Calculated properties

With BEEF-vdW, we obtain for tetragonal Nb4Ru2NiAl9 (space group No. 99) a D(E) averaged from about 0.4 eV below to about 0.4 eV above EF of 0.705 states/eV per atom.